| Formula | Symmetry | Functional | Lowest Γ-point phonon frequency excluding acoustic modes (imaginary reported as negative) [cm⁻¹] |
|---|---|---|---|
| ordered Hg₀.₄Cd₀.₆Se₀.₆Te₀.₄ | Cm | MACE-MPA-0 (machine-learned potential) | 26.04 |